H-terminated Ge(100)-(2×1) (one H per dimer atom) vs. a-HfO2 (6.7 OH/nm²), initial uptake of tetrakis(dimethylamido)hafnium with no inhibitor, precursor pressure of 10 Pa by transition-state theory on r²SCAN+rVV10 (no better than guessing on published processes) (remark: this method missed its lab check on sticking probabilities; first steps on ideal surfaces, not a film's selectivity; one patch of a glass that a learned potential made; this approach missed its lab check on selectivity) => log10 of the uptake rate on hydrogen-terminated germanium relative to HfO2 at 150 °C -2.6, log10 of the uptake rate on hydrogen-terminated germanium relative to HfO2 at 250 °C -3.3, log10 of the uptake rate on hydrogen-terminated germanium relative to HfO2 at 350 °C -3.8